Calculated properties

## Th2C (R-3m), (10-17) surface
r²SCAN+D4 results
surface energy: 1.13 J/m²

## LiPdSb (#194), (10-13)-oriented surface
PBEsol results
surface energy: 0.68 J/m²

## AgGa5O8 (#216), (3 1 1)-oriented surface
r²SCAN results
surface energy: 0.82 J/m²

## Ba2Sb2O7 (#74), (1 1 0)-oriented surface
r²SCAN+rVV10 results
surface energy: 1.05 J/m²

## cuprite cuprous oxide, (1 1 1)-oriented surface
r²SCAN results
surface energy: 0.84 J/m²

## V8N (#12), (1 1 1)-oriented surface
r²SCAN results
surface energy: 2.82 J/m²

## Ca2ZrO4 (Pbca), (100) surface
r²SCAN results
surface energy: 1.14 J/m²

## PdGa6 (#63), (1 0 0)-oriented surface
r²SCAN results
surface energy: 0.66 J/m²

## beta-TiIr (#221), (2 2 1)-oriented surface
r²SCAN+rVV10 results
surface energy: 2.00 J/m²

## La2Pt3Ge (#25), (1 0 1)-oriented surface
r²SCAN results
surface energy: 1.12 J/m²

## ThNi2 (#191), (10-11)-oriented surface, no spin
PBEsol results
surface energy: 1.38 J/m²

## FeB-type lanthanum monosilicide, (2 1 1)-oriented surface
r²SCAN results
surface energy: 0.93 J/m²

## Cr2O3 (R-3c), (0001) surface
r²SCAN results
surface energy: 1.87 J/m²

## K2CuNbSe4 (#70), (0 1 2)-oriented surface
r²SCAN+rVV10 results
surface energy: 0.28 J/m²

## Ca2ScTaO6 (P21/c), (001) surface
PBEsol results
surface energy: 1.26 J/m²

## Gd3AlO (Pm-3m), (221) surface
r²SCAN results
surface energy: 1.22 J/m²